## ThAu2Al2 [I4/mmm]
r²SCAN results
mean surface energy of the equilibrium shape: 1.355 J/m²
share of the equilibrium shape on its main form of face: 43 %
flatness of the equilibrium shape: 1.09
elongation of the equilibrium shape: 1
sphericity of the equilibrium shape: 0.96
formation energy of a 5 nm particle: -0.469 eV per atom

## Sr3Ga2O6 [R-3c]
r²SCAN results
remark: with most of the surface rearranged
mean surface energy of the equilibrium shape: 1.05 J/m²
share of the equilibrium shape on its main form of face: 30 %
flatness of the equilibrium shape: 1.012
elongation of the equilibrium shape: 1
sphericity of the equilibrium shape: 0.95
formation energy of a 5 nm particle: -2.509 eV per atom

## B20 RhGe [P213]
r²SCAN results
mean surface energy of the equilibrium shape: 1.25 J/m²
flatness of the equilibrium shape: 1
elongation of the equilibrium shape: 1
sphericity of the equilibrium shape: 0.95
formation energy of a 5 nm particle: -0.347 eV per atom

## rutile TiO2 [P42/mnm]
r2SCAN+rVV10 results
mean surface energy of the equilibrium shape: 1.226 J/m²
share of the equilibrium shape on its main form of face: 43 %
flatness of the equilibrium shape: 1
elongation of the equilibrium shape: 1.46
sphericity of the equilibrium shape: 0.92
formation energy of a 5 nm particle: -3.268 eV per atom
measured: mean surface energy = 2.2 J/m² (rutile, anhydrous surface)

## RbB3O5 (rubidium triborate) [P212121]
r²SCAN results
mean surface energy of the equilibrium shape: 0.56 J/m²
share of the equilibrium shape on its main form of face: 35 %
flatness of the equilibrium shape: 1.027
elongation of the equilibrium shape: 1.06
sphericity of the equilibrium shape: 0.90
formation energy of a 5 nm particle: -2.524 eV per atom

## La3InO6 [Cmc21]
r2SCAN+rVV10 results
mean surface energy of the equilibrium shape: 1.105 J/m²

## NbTeSe [P21/m]
r2SCAN+rVV10 results
mean surface energy of the equilibrium shape: 0.362 J/m²
share of the equilibrium shape on its main form of face: 43 %
flatness of the equilibrium shape: 2.49
elongation of the equilibrium shape: 1
sphericity of the equilibrium shape: 0.81
formation energy of a 5 nm particle: -0.649 eV per atom

## HfZr2N [C2221]
r²SCAN results
mean surface energy of the equilibrium shape: 2.06 J/m²
flatness of the equilibrium shape: 1.039
elongation of the equilibrium shape: 1.08
sphericity of the equilibrium shape: 0.95
formation energy of a 5 nm particle: -0.752 eV per atom

## YZr4N6 [C2/m]
r2SCAN+rVV10 results
mean surface energy of the equilibrium shape: 1.429 J/m²
share of the equilibrium shape on its main form of face: 56 %
flatness of the equilibrium shape: 1.21
elongation of the equilibrium shape: 1.03
sphericity of the equilibrium shape: 0.83
formation energy of a 5 nm particle: -1.691 eV per atom

## TiMo4 [I4/m], face: (3 1 2)
r²SCAN results
mean surface energy of the equilibrium shape: 2.97 J/m²
flatness of the equilibrium shape: 1.01
elongation of the equilibrium shape: 1
sphericity of the equilibrium shape: 0.96
formation energy of a 5 nm particle: 0.243 eV per atom
share of the equilibrium shape on {312}: 10 %

## SrIn2Bi2 [P63/mmc]
GGA-PBEsol results
remark: with most of the surface rearranged
mean surface energy of the equilibrium shape: 0.457 J/m²
share of the equilibrium shape on its main form of face: 39 %
flatness of the equilibrium shape: 1
elongation of the equilibrium shape: 1.15
sphericity of the equilibrium shape: 0.95
formation energy of a 5 nm particle: -0.219 eV per atom

## RbCeTe2 [R-3m]
GGA-PBEsol results
mean surface energy of the equilibrium shape: 0.297 J/m²
share of the equilibrium shape on its main form of face: 85 %
flatness of the equilibrium shape: 1.03
elongation of the equilibrium shape: 1
sphericity of the equilibrium shape: 0.84
formation energy of a 5 nm particle: -1.159 eV per atom

## CaMgBi [P4/nmm]
r2SCAN+rVV10 results
mean surface energy of the equilibrium shape: 0.45 J/m²
share of the equilibrium shape on its main form of face: 61 %
flatness of the equilibrium shape: 1.071
elongation of the equilibrium shape: 1
sphericity of the equilibrium shape: 0.92
formation energy of a 5 nm particle: -0.479 eV per atom

## ilmenite-type magnesium metagermanate
r²SCAN results
mean surface energy of the equilibrium shape: 1.41 J/m²
share of the equilibrium shape on its main form of face: 24 %
flatness of the equilibrium shape: 1.28
elongation of the equilibrium shape: 1
sphericity of the equilibrium shape: 0.95
formation energy of a 5 nm particle: -2.235 eV per atom

## ordered HgTe0.75S0.25 [P-4m2], face: (1 1 4)
r2SCAN+rVV10 results
mean surface energy of the equilibrium shape: 0.23 J/m²
share of the equilibrium shape on its main form of face: 48 %
flatness of the equilibrium shape: 1
elongation of the equilibrium shape: 1.09
sphericity of the equilibrium shape: 0.90
formation energy of a 5 nm particle: -0.091 eV per atom

## CaCu6Ge2 [I4/mmm]
r2SCAN+rVV10 results
mean surface energy of the equilibrium shape: 1.45 J/m²
share of the equilibrium shape on its main form of face: 23 %
flatness of the equilibrium shape: 1.177
elongation of the equilibrium shape: 1
sphericity of the equilibrium shape: 0.97
formation energy of a 5 nm particle: -0.020 eV per atom

## epsilon1-copper germanide
r2SCAN+rVV10 results
mean surface energy of the equilibrium shape: 1.415 J/m²
flatness of the equilibrium shape: 1.01
elongation of the equilibrium shape: 1.06
sphericity of the equilibrium shape: 0.94
formation energy of a 5 nm particle: 0.138 eV per atom

## Nb3Ir5 [Amm2]
r²SCAN results
mean surface energy of the equilibrium shape: 2.64 J/m²
flatness of the equilibrium shape: 1.02
elongation of the equilibrium shape: 1.01
sphericity of the equilibrium shape: 0.95
formation energy of a 5 nm particle: -0.264 eV per atom

## ordered AlSb0.25As0.75 [P-43m]
GGA-PBEsol results
mean surface energy of the equilibrium shape: 0.73 J/m²
share of the equilibrium shape on its main form of face: 98 %
flatness of the equilibrium shape: 1
elongation of the equilibrium shape: 1
sphericity of the equilibrium shape: 0.91
formation energy of a 5 nm particle: -0.186 eV per atom

## Ni3In [Pm-3m]
GGA-PBEsol results
mean surface energy of the equilibrium shape: 1.671 J/m²
share of the equilibrium shape on its main form of face: 66 %
flatness of the equilibrium shape: 1
elongation of the equilibrium shape: 1
sphericity of the equilibrium shape: 0.93
formation energy of a 5 nm particle: 0.102 eV per atom

## Y2ZrN [Immm], face: (0 1 0)
r²SCAN results
mean surface energy of the equilibrium shape: 1.29 J/m²
share of the equilibrium shape on its main form of face: 26 %
flatness of the equilibrium shape: 1.359
elongation of the equilibrium shape: 1
sphericity of the equilibrium shape: 0.92
formation energy of a 5 nm particle: -0.684 eV per atom

## rock-salt scandium antimonide [Fm-3m]
GGA-PBEsol results
mean surface energy of the equilibrium shape: 0.654 J/m²
share of the equilibrium shape on its main form of face: 100 %
flatness of the equilibrium shape: 1
elongation of the equilibrium shape: 1
sphericity of the equilibrium shape: 0.81
formation energy of a 5 nm particle: -0.841 eV per atom

## Ti5In2O2 [Imma]
GGA-PBEsol results
mean surface energy of the equilibrium shape: 1.51 J/m²
share of the equilibrium shape on its main form of face: 26 %
flatness of the equilibrium shape: 1.03
elongation of the equilibrium shape: 1.13
sphericity of the equilibrium shape: 0.95
formation energy of a 5 nm particle: -1.092 eV per atom

## TaMo5 [C2/m]
GGA-PBEsol results
mean surface energy of the equilibrium shape: 3.25 J/m²
share of the equilibrium shape on its main form of face: 19 %
flatness of the equilibrium shape: 1
elongation of the equilibrium shape: 1.01
sphericity of the equilibrium shape: 0.95
formation energy of a 5 nm particle: 0.310 eV per atom